crystal	symmetry	method	remark	conduction-band effective mass [mₑ]
tetragonal AgScCa₂O₄	P4/mmm, #123	TASK	-	1.23
Sc2AlN3	P21/m	WC	doubtful	0.30